Computed values

Ti3Ge in Cmcm by r2SCAN meta-GGA -> V/N 16.0 Å^3/atom
silicon disulfide in I2_12_12_1, #24 by r2SCAN meta-GGA -> effective hole mass parallel to a 0.97 m_e, effective hole mass along the crystallographic c axis 2.9 m_e, m*h,b 12 m_e
Sr2Pt4GaSn3 in P-4m2 by r2SCAN meta-GGA -> ε2 at 0.5 eV excluding the intraband (Drude) term 81, ε2 at 0.75 eV excluding the intraband (Drude) term 50, ε2 at 1 eV excluding the intraband (Drude) term 36, ε2 at 1.25 eV excluding the intraband (Drude) term 25, ε2 at 1.5 eV excluding the intraband (Drude) term 17, ε2 at 2 eV excluding the intraband (Drude) term 14
copper(II) hexafluoroarsenate in P-1, #2 by r2SCAN+rVV10 -> elastic modulus c44 14.4 GPa, elastic modulus c55 18.4 GPa, elastic modulus c66 15.5 GPa, elastic modulus c14 -0.3 GPa, elastic modulus c15 -1.4 GPa, elastic modulus c16 1.3 GPa